Compound, Case, Theory, Remark, Mean effective coordination number CN_eff for cation plane 2 from the top surface and its counterpart from the bottom surface
"antipolar o-ZrO2 (011) film (Pbca, freestanding, 3 cation layers thick)", "clean slab, indexed to a 10.1 × 5.3 × 5.1 Å bulk cell", r2SCAN+rVV10, "not checked against measurements; the film left that phase as it relaxed, and what it became depends on the search", 5.7